{"compound": "amorphous In-Ga-Zn-O (In:Ga:Zn = 10:1:1)", "system": "O atom (bonded to 4 In; 2.64 Å from the defect) at interstitial H (charge -1; as H on metal; nearest metals In at 1.8 Å, In at 1.8 Å, In at 3.2 Å, In at 3.3 Å and In at 3.5 Å)", "method": "HSE06 on r2SCAN geometries", "remark": "such values missed their lab check; a learned potential made the glass; usually not the lowest form at this charge; includes a lasting rearrangement of the glass", "quadrupole coupling C_Q of ¹⁷O [MHz]": 2.24}
{"compound": "the reaction CH3CH2C(O)CHCHC* → CH3CHC(O)CHCHC* + H* on Rh(211)", "method": "optB88-vdW//rev-vdW-DF2", "remark": "not checked against measurements", "reaction energy (each species adsorbed separately) [eV]": -0.05}
{"compound": "amorphous InGaZnO4 (cooled at 270 K/ps)", "system": "24 Zn atoms, defect-free, quenched sample 7", "method": "LAK on r2SCAN geometries", "remark": "such values missed their lab check; a learned potential made the glass", "mean size of the quadrupole coupling C_Q of ⁶⁷Zn (over all) [MHz]": 19.5, "mean size of the quadrupole coupling C_Q of ⁶⁷Zn (over the 15 bonded to 4 O) [MHz]": 21.7, "mean size of the quadrupole coupling C_Q of ⁶⁷Zn (over the 7 bonded to 5 O) [MHz]": 14.3}
{"compound": "amorphous In-Ga-Zn oxide (In:Ga:Zn = 5:1:3)", "system": "In atom (neighbours O at 2.05, 2.13, 2.22 and 2.30 Å; H at 1.89 Å; nearest metal Ga at 2.95 Å; 1.89 Å from the defect) at an O vacancy holding one H (charge +1; as H on metal; the missing O was bonded to 2 In and 1 Zn; nearest metals In at 2.1 Å, In at 2.1 Å, Zn at 2.2 Å, In at 3.2 Å and Zn at 3.2 Å)", "method": "LAK ΔSCF on r2SCAN geometries", "remark": "not checked against measurements; a learned potential made the glass; without the cell's charged background, about 0.2 eV higher per unit of positive charge", "core-level In 3d binding-energy shift (relative to its element's mean in the defect-free film) [eV]": 0.82}
{"compound": "elementary step SiIN(C(CH3)(NCH3))(CH3)* → SiN(C(CH3)(NCH3))(CH3)* + I* on CsCl-structured RuSi(110) with mixed Ru/Si termination", "method": "optB88-vdW//rev-vdW-DF2", "remark": "the same calculation in rev-vdW-DF2 missed its lab check; the surface itself rearranges", "activation barrier from the adsorbed reactant [eV]": 0.41}
{"compound": "beta-gallium sesquioxide", "system": "point defect C_Ga, tetrahedral Ga site, charge +1, C relaxed off the site, no free-carrier scattering, 1e20 defects/cm³", "method": "r2SCAN + T-matrix and Boltzmann transport", "remark": "this method missed its lab check on dopants that give free carriers; the defect's scattering is probably a little low", "mean phonon-defect scattering rate from the force-constant change alone (1.5 THz) [ns⁻¹]": 3.3, "mean phonon-defect scattering rate from the force-constant change alone (2 THz) [ns⁻¹]": 10, "mean phonon-defect scattering rate from the force-constant change alone (3 THz) [ns⁻¹]": 71, "mean phonon-defect scattering rate from the force-constant change alone (4 THz) [ns⁻¹]": 92, "mean phonon-defect scattering rate from the force-constant change alone (6 THz) [ns⁻¹]": 120}
{"compound": "Li adatom on free-standing 1L 1H-WS2 with a WS6 nanopore (one W and all six S bonded to it absent)", "method": "RPBE on r2SCAN+rVV10 geometries", "remark": "the same calculation in r2SCAN+rVV10 missed its lab check; the empty opening is metastable", "binding energy (at its deepest site, against the free atom, positive if bound) [eV]": 3.34, "energy relative to the free atom (at the transition state for passing through) [eV]": -3.32, "energy relative to an adatom on the pristine sheet (at its deepest site) [eV]": -2.39, "energy relative to an adatom on the pristine sheet (at the transition state for passing through) [eV]": -2.37}
{"compound": "Ru(0001) surface with a 1/4 ML p(2×2) oxygen adlayer in hcp hollow sites", "system": "C atom (bonded to H and 2 C, and to Ru of the surface; one of 6 alike) of intact adsorbed benzene, coverage 0.99 per nm²", "method": "r2SCAN ΔSCF on r2SCAN+rVV10 geometries", "remark": "not checked against measurements", "core-level C 1s binding-energy shift (relative to C bonded to H and 2 C in gaseous C6H6, after adding the adsorbate-free surface's work function) [eV]": -0.96, "initial-state part of the C 1s shift (relative to C bonded to H and 2 C in gaseous C6H6, after adding the adsorbate-free surface's work function) [eV]": 1.88, "final-state (screening) part of the C 1s shift (relative to C bonded to H and 2 C in gaseous C6H6, after adding the adsorbate-free surface's work function) [eV]": -2.84}